r2SCAN+rVV10 run on Sr3LuBi3 (space group R3c) finished: volume = 34.2 Å3/atom